An O atom (bonded to 3 Zr at 2.12 to 2.25 Å; 2.8 Å from the defect's centre; 4.2 Å into the amorphous ZrO2 from the interface) at an O vacancy (charge 0; 5.5 Å into the amorphous ZrO2 from the interface) in a stack of amorphous ZrO2 film on amorphous Al2O3 was studied in r²SCAN ΔSCF on HSE06 geometries (remark: atoms' shifts narrowly missed their lab check; one small model of the interface), where its O 1s XPS peak shift toward higher binding energy from the average position inside the amorphous ZrO2 before the defect is introduced equals -0.28 eV. An O atom (bonded to 3 Al at 1.77 to 1.94 Å; 2.4 Å from the defect's centre; 4.5 Å into the amorphous Al2O3 from the interface) at an O vacancy (charge +2; 3.3 Å into the amorphous Al2O3 from the interface) in a stack of amorphous Al2O3 film on amorphous In3GaZn2O8 was studied in r²SCAN ΔSCF on HSE06 geometries (remark: atoms' shifts narrowly missed their lab check; one small model of the interface; includes a wider rearrangement of the stack), where its O 1s core-level shift relative to the same atom in the defect-free structure equals 1.19 eV. An O atom (neighbours Ga at 1.82 Å (which has 4 O), In at 2.11 Å (6 O), In at 2.22 Å (6 O)) in In-Ga-Zn oxide (amorphous, 3:2:1 metal atomic ratio) (sample 7, generated by quenching, no defect introduced) was studied in r²SCAN ΔSCF (remark: not checked against measurements; a learned potential made the glass), where its O 1s BE shift vs. mean O BE of the defect-free film equals 0.12 eV. Within PBEsol ΔSCF on r²SCAN geometries, an O atom (bonded to 1 Ta at 1.86 Å and 1 Al at 1.91 Å with an angle of 109°; bonded to the added Ta; 4.1 Å into the amorphous Al2O3 from the electrode's outer plane) at Ta on Al's site (2.4 Å into the amorphous Al2O3 from the electrode's outer plane) in a stack of amorphous Al2O3 between TaN(001) electrodes with 4.8 more O per nm² (remark: atoms' shifts narrowly missed their lab check; one small model of the interface; the stack has a lower, rebuilt form) is found to have an O 1s core-level shift relative to the same atom in the defect-free structure of -0.18 eV, an initial-state part of the defect-induced O 1s BE shift (same atom, with vs. without the defect) of 0.62 eV and a final-state component of the O 1s CLS vs. the same atom in the defect-free cell of -0.80 eV. An O atom (neighbours Ga at 1.79 Å (which has 4 O), Zn at 1.94 Å (5 O), Ga at 1.97 Å (6 O)) in gallium zinc oxide (amorphous, 5 Ga per 1 Zn) (sample 3, generated by quenching, no defect introduced) was studied in HSE06 ΔSCF on r²SCAN geometries (remark: not checked against measurements; a learned potential made the glass), where its O 1s BE shift vs. mean O BE of the defect-free film equals -0.32 eV. A vacancy of Hf next to interstitial H in HfSiO4 (I41/amd) (charge -1, atom: O with 1 H at 0.98 Å, 1 Si at 1.64 Å and 1 Hf at 2.28 Å, 1.0 Å from the defect) was studied in HSE06 ΔSCF on r²SCAN geometries (remark: such values missed their lab check), where its ΔBE(O 1s) vs. defect-free bulk equals 1.27 eV. Within HSE06 ΔSCF on r²SCAN geometries, an O atom (neighbours Ga at 1.87 Å (which has 4 O), Zn at 2.04 Å (4 O), In at 2.14 Å (5 O), In at 2.38 Å (6 O)) in In-Ga-Zn oxide (amorphous, 2:1:2 metal atomic ratio) (sample 5, generated by quenching, no defect introduced) (remark: not checked against measurements; a learned potential made the glass) is found to have an O 1s BE shift vs. mean O BE of the defect-free film of 0.76 eV. Within LAK ΔSCF on r²SCAN geometries, an O atom (bonded to 1 Si at 1.64 Å and 2 Hf at 2.08 to 2.20 Å; bonded to the added Si; 4.3 Å into the amorphous HfO2 from the electrode's outer plane) at Si on Hf's site (3.0 Å into the amorphous HfO2 from the electrode's outer plane) in a stack of amorphous HfO2 layer between (001)-oriented TaN electrodes with an additional 4.8 oxygen atoms per square nanometre (remark: atoms' shifts narrowly missed their lab check; one small model of the interface; the stack has a lower, rebuilt form; includes a wider rearrangement of the stack; the shift's zero is unsure by a few tenths of an eV) is found to have an O 1s BE shift (reference: mean peak position in defect-free amorphous HfO2, 3–5.5 Å from the metal) of 0.83 eV.